formula & case & functional & remark & electron affinity measured from the bulk E_C to the mean of the two surface vacuum levels [eV] \\
\hline
unsupported (010) nanosheet comprising 6 cationic layers of orthorhombic Pca21-HfO2 & polar axis c, with 2 HCl taken up on each face per 26 Å² cell & one-shot HSE06 on r²SCAN+rVV10 orbitals and geometries & not checked against measurements; sensitive to the arrangement of H; the k-mesh can miss a band edge & 3.24 \\